DFT (r2SCAN) run on amorphous oxide of In and Zn in the atomic ratio 5:1, In atom (bonded to 5 O; 2.64 Å from the defect) at interstitial H (charge -1; as a hydroxyl; nearest metals In at 2.6 Å, In at 2.7 Å, In at 2.7 Å, In at 3.0 Å and In at 3.1 Å) (remark: such values missed their lab check, which had only other elements; a learned potential made the glass; it may ionize in a larger cell; metals trap two of the electrons, and in HSE06 such forms are almost never as stable as charge +1; includes a lasting rearrangement of the glass) finished: ¹¹⁵In quadrupolar coupling constant C_Q = -230 MHz, electric field gradient asymmetry parameter = 0.85
DFT (r2SCAN) run on amorphous In-Ga oxide (In:Ga = 1:2), In atom (bonded to 6 O; 2.71 Å from the defect) at interstitial H (charge +1; as a hydroxyl; nearest metals Ga at 2.4 Å, In at 2.6 Å, In at 2.7 Å, In at 2.9 Å and Ga at 3.1 Å) (remark: such values missed their lab check, which had only other elements; a learned potential made the glass) finished: ¹¹⁵In quadrupolar coupling constant C_Q = 211 MHz, electric field gradient asymmetry parameter = 0.44
LAK on r²SCAN geometries run on amorphous indium gallium zinc oxide with an atomic ratio of In:Ga:Zn = 2:1:3, In atom (bonded to 5 O; 3.76 Å from the defect) at interstitial H (charge -1; as H on metal; nearest metals Zn at 1.5 Å, Zn at 1.8 Å, Zn at 1.9 Å, Zn at 2.9 Å and Zn at 3.4 Å) (remark: such values missed their lab check, which had only other elements; a learned potential made the glass; usually not the lowest form at this charge; includes a lasting rearrangement of the glass; the sign means little, as η is near 1) finished: ¹¹⁵In quadrupolar coupling constant C_Q = -295 MHz
LAK on r²SCAN geometries run on amorphous oxide of In and Zn in the atomic ratio 1:1, In atom (with a share of the trapped electrons; neighbours O at 2.13, 2.14, 2.19 and 2.33 Å; nearest metal In at 2.92 Å; 2.01 Å from the defect) at an O vacancy (charge 0; the missing O was bonded to 4 In; nearest metals In at 1.4 Å, In at 2.0 Å, In at 2.4 Å, In at 2.5 Å and Zn at 3.3 Å) (remark: such values missed their lab check, which had only other elements; a learned potential made the glass) finished: ¹¹⁵In quadrupolar coupling constant C_Q = -212 MHz, electric field gradient asymmetry parameter = 0.58
HSE06 on r²SCAN geometries run on amorphous indium gallium zinc oxide with an atomic ratio of In:Ga:Zn = 3:1:1, In atom (bonded to 5 O; 2.89 Å from the defect) at an O vacancy holding one H (charge +1; as H on metal; the missing O was bonded to 3 In and 1 Zn; nearest metals In at 2.1 Å, In at 2.2 Å, Zn at 2.2 Å, In at 2.4 Å and Ga at 2.9 Å) (remark: such values missed their lab check, which had only other elements; a learned potential made the glass) finished: ¹¹⁵In quadrupolar coupling constant C_Q = 203 MHz
HSE06 on r²SCAN geometries run on amorphous In-Ga-Zn oxide (In:Ga:Zn = 4:1:1), In atom (bonded to 5 O; to 6 O without the defect; 2.64 Å from the defect) at interstitial H (charge -1; as H on metal; nearest metals In at 1.8 Å, Zn at 2.0 Å, In at 2.6 Å, Ga at 3.0 Å and Ga at 3.2 Å) (remark: such values missed their lab check, which had only other elements; a learned potential made the glass; usually not the lowest form at this charge) finished: ¹¹⁵In quadrupolar coupling constant C_Q = 349 MHz
HSE06 on r²SCAN geometries run on amorphous oxide of In and Ga in the atomic ratio 3:1, In atom (bonded to 5 O; 2.70 Å from the defect) at an O vacancy (charge 0; the missing O was bonded to 3 In and 1 Ga; nearest metals In at 1.8 Å, In at 2.0 Å, Ga at 2.1 Å, In at 2.7 Å and Ga at 3.7 Å) (remark: such values missed their lab check, which had only other elements; a learned potential made the glass; it may ionize in a larger cell; the sign means little, as η is near 1) finished: ¹¹⁵In quadrupolar coupling constant C_Q = -227 MHz
DFT (r2SCAN) run on amorphous indium gallium zinc oxide with an atomic ratio of In:Ga:Zn = 3:2:1, In atom (bonded to 5 O; 3.78 Å from the defect) at an O vacancy holding two H (charge +2; as one H on metal and a hydroxyl; the missing O was bonded to 2 In, 1 Ga and 1 Zn; nearest metals Zn at 1.8 Å, Ga at 1.9 Å, In at 2.8 Å, In at 2.8 Å and In at 3.2 Å) (remark: such values missed their lab check, which had only other elements; a learned potential made the glass) finished: ¹¹⁵In quadrupolar coupling constant C_Q = 272 MHz, electric field gradient asymmetry parameter = 0.73
HSE06 on r²SCAN geometries run on amorphous indium gallium zinc oxide with an atomic ratio of In:Ga:Zn = 2:1:2, In atom (with a share of the trapped electrons; neighbours O at 2.22, 2.26, 2.32 and 2.35 Å; nearest metal Zn at 2.97 Å; 1.72 Å from the defect) at an O vacancy (charge 0; the missing O was bonded to 3 In and 1 Zn; nearest metals In at 1.7 Å, Zn at 1.8 Å, In at 2.1 Å, In at 2.6 Å and Zn at 3.5 Å) (remark: such values missed their lab check, which had only other elements; a learned potential made the glass) finished: ¹¹⁵In quadrupolar coupling constant C_Q = -192 MHz, electric field gradient asymmetry parameter = 0.65
LAK on r²SCAN geometries run on amorphous indium gallium zinc oxide with an atomic ratio of In:Ga:Zn = 10:1:1, In atom (bonded to 6 O; 3.88 Å from the defect) at an O vacancy (charge 0; the missing O was bonded to 4 In; nearest metals In at 1.7 Å, In at 2.0 Å, In at 2.5 Å, In at 2.9 Å and Zn at 3.7 Å) (remark: such values missed their lab check, which had only other elements; a learned potential made the glass) finished: ¹¹⁵In quadrupolar coupling constant C_Q = -229 MHz
LAK on r²SCAN geometries run on amorphous oxide of In and Ga in the atomic ratio 1:1, In atom (bonded to 6 O at 2.13 to 2.29 Å), non-defective cell, melt-quench realization 8 (remark: such values missed their lab check, which had only other elements; a learned potential made the glass) finished: ¹¹⁵In quadrupolar coupling constant C_Q = 146 MHz
r²SCAN with semicore states run on amorphous indium gallium zinc oxide with an atomic ratio of In:Ga:Zn = 5:1:3, In atom (bonded to 6 O at 2.08 to 2.37 Å), non-defective cell, melt-quench realization 6 (remark: such values missed their lab check, which had only other elements; a learned potential made the glass) finished: ¹¹⁵In quadrupolar coupling constant C_Q = 240 MHz